## tetragonal Sc4In2O in I4/mmm, In_Sc^{×} defect (10-fold site), supercell of 35 atoms
r2SCAN+D3(BJ) results
N(E) within ~0.4 eV of EF: 0.451 states/eV per atom

## triclinic sodium pyrosulphate in P-1, V_O^{×} defect (site 2 of 7), 44-atom supercell, referenced to the pure elements
SevenNet-l3i5 (machine-learned potential) results
defect formation energy: 2.3 eV

## BaCa2Mg in P4/mmm
DFT-HSE06 results
calculated bandgap energy: 0.0 eV

## monoclinic NbVO5 in P2_1/m
PBEsol+U results
calculated lowest direct bandgap: 2.548 eV

## CuInGa3 in P21/m
DFT-r2SCAN results
atomic volume: 18 Å³ per atom

## (001) monoclinic Au6Cu5In surface in P2/m, film thickness 19.9 Å
DFT-HSE06 results
remark: doubtful: it includes the strain energy of another functional's geometry
surface energy: 1.1 J/m²

## LaAuIn, (001) film, about 12 Å thick (on the ordered crystal's own axes), with Sr for the outermost La
HISS+SOC results
E_vac − EF: 2.8 eV

## Pb2CdSSe2 in I4mm
DFT (LDA) results
N(E) within ~0.2 eV of EF: 0.087 states/eV per atom